DFT results

Within HISS, tetragonal YRe₂Ga₂C (P4/mmm) is found to have a N(E) within ~0.2 eV of E_F of 0.333 states/eV per atom, a stiffness matrix element C11 of 489.6 GPa, a stiffness matrix element C12 of 98.82 GPa, a stiffness matrix element C13 of 99.32 GPa, a stiffness matrix element C33 of 298.4 GPa and a stiffness matrix element C44 of 85.74 GPa.
Within HSEsol, beta-Sn (I41/amd) is found to have a N(E) within ~0.2 eV of E_F of 0.411 states/eV per atom and a Fermi-surface average of v_F of 14.46 10⁵ m/s.
MnNi2Al (Fm-3m) was studied in HISS, where its N(E) within ~0.2 eV of E_F equals 0.104 states/eV per atom, its spin polarization near E_F equals 94.11 % and its maximum atom-resolved spin moment equals 4.218 μB.
orthorhombic ScAlSn (Cmcm) was studied in hybrid DFT (HSE06), where its N(E) within ~0.2 eV of E_F equals 0.311 states/eV per atom, its VRH shear modulus G equals 33.13 GPa, its isotropic Young's modulus in the Voigt–Reuss–Hill (VRH) scheme equals 86.75 GPa, its isotropic Poisson ratio (VRH) equals 0.309, its longitudinal wave speed c_L in a polycrystal equals 4.912 km/s and its S-wave velocity of the polycrystalline material equals 2.580 km/s.
Within WC, Ag3Si2 (R-3m) (on the lattice of Cu3Si2) is found to have a N(E) within ~0.2 eV of E_F of 0.241 states/eV per atom.
tetragonal MgZr₂Ga (P4/mmm) was studied in WC, where its N(E) within ~0.2 eV of E_F equals 0.800 states/eV per atom.
monoclinic Ti₂Pd₃ (C2/m) was studied in DFT-LDA, where its N(E) within ~0.2 eV of E_F equals 1.040 states/eV per atom.
Within rSCAN, orthorhombic TiPdSi₂ (Pmn2₁) is found to have a N(E) within ~0.2 eV of E_F of 0.389 states/eV per atom.
Within DFT-LDA, hexagonal BaRh₂Ga₃ (P6/mmm) is found to have a N(E) within ~0.2 eV of E_F of 0.720 states/eV per atom.
Within DFT (PBEsol), NbVN (P31m) is found to have a N(E) within ~0.2 eV of E_F of 0.454 states/eV per atom, a VRH shear modulus G of 143.9 GPa, an isotropic Young's modulus in the Voigt–Reuss–Hill (VRH) scheme of 368.2 GPa, a stiffness matrix element C11 of 462.1 GPa, a stiffness matrix element C12 of 176.1 GPa and a stiffness matrix element C13 of 191.2 GPa.
Within DFT-LDA, cubic Rh₃Ru (Pm3̄m) (in the unit cell of Rh₃Co) is found to have a N(E) within ~0.2 eV of E_F of 1.151 states/eV per atom and a Fermi-surface average of v_F of 5.356 10⁵ m/s.
tetragonal TiRhCu₂ (I4/mmm) was studied in DFT (PBEsol), where its N(E) within ~0.2 eV of E_F equals 0.405 states/eV per atom, its Fermi-surface average of v_F equals 4.019 10⁵ m/s, its VRH shear modulus G equals 68.41 GPa, its isotropic Young's modulus in the Voigt–Reuss–Hill (VRH) scheme equals 183.6 GPa, its stiffness matrix element C11 equals 262.3 GPa and its stiffness matrix element C12 equals 191.1 GPa.
TaPt (Cmcm) was studied in DFT (r2SCAN), where its N(E) within ~0.2 eV of E_F equals 0.807 states/eV per atom, its Fermi-surface average of v_F equals 3.314 10⁵ m/s, its intraband plasma frequency ω_p (isotropic average) equals 4.523 eV, its direction-averaged ρλ equals 11.73 10⁻¹⁶ Ω m² and its relative energy vs. the P4/mmm polymorph equals 93.28 meV/atom.
tetragonal LaAu₂Zn₂ (I4/mmm) (uniaxial strain ∥ [001]: +0.5%) was studied in vdW-DF-cx, where its N(E) within ~0.2 eV of E_F equals 0.564 states/eV per atom.
MgYScNi2 (I-4m2) was studied in AM05, where its N(E) within ~0.2 eV of E_F equals 0.864 states/eV per atom.
Within HISS, YZrPSe (R3m) is found to have a N(E) within ~0.2 eV of E_F of 0.195 states/eV per atom and a Fermi-surface average of v_F of 4.178 10⁵ m/s.
Mo3IrRuAl3 (P3m1) was studied in sX-LDA, where its N(E) within ~0.2 eV of E_F equals 0.363 states/eV per atom.
Within HSE06+D3(BJ), tetragonal Tl₄BiSb₃ (I4/mmm) (in the unit cell of In₄BiSb₃) is found to have a N(E) within ~0.2 eV of E_F of 0.442 states/eV per atom.
Within DFT (PBEsol), MgScCu2 (Fm-3m) (+2% biaxial strain in the (111) plane, other dimensions held) is found to have a N(E) within ~0.2 eV of E_F of 0.707 states/eV per atom, a Fermi-surface average of v_F of 4.817 10⁵ m/s, an E_strained − E_unstrained of 8.124 meV/atom and an average in-plane stress (tensile positive) of 3.908 GPa.
Within DFT (r2SCAN), rocksalt VC (Fm3̄m) (strained +2.25% in shear between [110] and [001]) is found to have a N(E) within ~0.2 eV of E_F of 0.542 states/eV per atom, a Fermi-surface average of v_F of 4.852 10⁵ m/s, an E_strained − E_unstrained of 2.938 meV/atom and a tangential stress of 4.734 GPa.
Within r²SCAN+rVV10, Hf3Cu2 (I4/mmm) (at 4 GPa) is found to have a N(E) within ~0.2 eV of E_F of 0.676 states/eV per atom.
orthorhombic Ti₃C (Immm) was studied in MS1, where its N(E) within ~0.2 eV of E_F equals 0.894 states/eV per atom and its Fermi-surface average of v_F equals 2.479 10⁵ m/s.
rhombohedral CaC₆ (R3̄m) was studied in HSEsol, where its N(E) within ~0.2 eV of E_F equals 0.173 states/eV per atom.
trigonal SnPbGe₂Te₆ (P312) ((0001) biaxial strain, ε = +1%) was studied in mBEEF, where its N(E) within ~0.2 eV of E_F equals 0.270 states/eV per atom.
Within hybrid DFT (HSE06), tetragonal TaIrRhZn (I4̄m2) (uniaxial strain ∥ [001]: +0.75%) is found to have a N(E) within ~0.2 eV of E_F of 0.234 states/eV per atom, a Fermi-surface average of v_F of 8.624 10⁵ m/s, an E_strained − E_unstrained of 0.489 meV/atom and a uniaxial tensile stress (negative in compression) of 1.447 GPa.
rhombohedral HfZrGeP (R3m) was studied in DFT (PBEsol), where its N(E) within ~0.2 eV of E_F equals 0.745 states/eV per atom, its Fermi-surface average of v_F equals 3.372 10⁵ m/s, its VRH shear modulus G equals 39.75 GPa, its isotropic Young's modulus in the Voigt–Reuss–Hill (VRH) scheme equals 108.3 GPa, its stiffness matrix element C11 equals 147.0 GPa and its stiffness matrix element C12 equals 112.8 GPa.
Within WC, tetragonal TiRu₂Sb (P4/mmm) is found to have a N(E) within ~0.2 eV of E_F of 0.597 states/eV per atom and a Fermi-surface average of v_F of 3.298 10⁵ m/s.
trigonal BaLaCd₂Sn₂ (P3̄m1) was studied in hybrid DFT (HSE06), where its N(E) within ~0.2 eV of E_F equals 0.397 states/eV per atom.
Within DFT (r2SCAN), tetragonal HfMo₃ (P4/mmm) is found to have a N(E) within ~0.2 eV of E_F of 0.735 states/eV per atom, a Fermi-surface average of v_F of 6.091 10⁵ m/s, an intraband plasma frequency ω_p (isotropic average) of 7.551 eV, a ħω_p,ab of 7.574 eV, a ħω_p,c of 7.504 eV and a direction-averaged ρλ of 6.888 10⁻¹⁶ Ω m².
Within vdW-DF2, cubic WV (Pm3̄m) is found to have a N(E) within ~0.2 eV of E_F of 0.911 states/eV per atom and a Fermi-surface average of v_F of 5.363 10⁵ m/s.
Within WC, tetragonal Hf₅GaN₄ (I4/m) (at p = 6 GPa) is found to have a N(E) within ~0.2 eV of E_F of 0.305 states/eV per atom.
Within DFT (PBEsol), rhombohedral LiSmS₂ (R3̄m) is found to have a N(E) within ~0.2 eV of E_F of 2.211 states/eV per atom, a Fermi-surface average of v_F of 0.549 10⁵ m/s, a spin polarization near E_F of 100 % and a maximum atom-resolved spin moment of 5.215 μB.